crystal	case	theory	result
aqueous [Sn(CH3N5)(OH)(H2O)2]⁺ ion	distorted seesaw, singlet, ligand bound by 1 ring N, protonated at ring N; ligand, in any protonation state: 5-aminotetrazolate	B3LYP-D4/C-PCM with no outer waters	bond distance between the tin centre and the N donor in the ligand ring 2.315 Å; bond length R(Sn–OH) 2.094 Å; min. Sn–water bond length 2.521 Å; maximum Sn–O distance to coordinated water 2.563 Å
aqueous [Sn(C3H4N2)(OH)(H2O)]⁺ ion	distorted trigonal pyramidal, singlet, ligand bound by 1 ring N, protonated at ring N; ligand, in any protonation state: imidazole	B3LYP-D4/C-PCM with no outer waters	bond distance between the tin centre and the N donor in the ligand ring 2.263 Å; bond length R(Sn–OH) 2.064 Å; Sn–OH2 bond length 2.382 Å